a-InGaZnO4, O atom (bonded to 1 In, 2 Ga and 1 Zn; 2.47 Å from the defect) at an O vacancy holding one H (charge -1; as H on metal; the missing O was bonded to 1 In, 1 Ga and 1 Zn; nearest metals In at 1.5 Å, Ga at 1.6 Å, Ga at 2.6 Å, Ga at 3.5 Å and Ga at 3.6 Å) by r²SCAN (remark: such values missed their lab check; a learned potential made the glass; the structure isn't a minimum in HSE06; metals trap two of the electrons, and in HSE06 such forms are almost never as stable as charge +1) -> ¹⁷O C_Q 1.81 MHz, EFG tensor asymmetry 0.85